First-principles data

Ir2PbGe (iridium lead germanide) (space group P-6m2) by WC (remark: doubtful: it includes the strain energy of another functional's geometry) → energy relative to the composition-weighted average of IrPb and IrGe in their P63/mmc forms 66.81 meV per atom